vdW-DF2 predicts that NaLiMn₂S₄ in Pmm2 (under biaxial strain of +0.5% in the (001) plane) (remark: not the ground state) has a magnetic moment of 1.0 μB/atom.
PBEsol predicts that CoPt2RuSi4 in Pm (at 3 GPa) has a density of states within about 0.2 eV of the Fermi level of 0.296 states/eV per atom and a largest spin moment on one atom of 0.066 μB.
PBEsol predicts that InScO3 in P3m1 (+1.2% biaxial strain in the (11-20) plane) has an electron effective mass of 0.34 m_e.
RPBE predicts that Hf2ZrTiSi4 in Pm (-0.8% biaxial strain in the (010) plane) has a density of states within about 0.2 eV of the Fermi level of 0.249 states/eV per atom.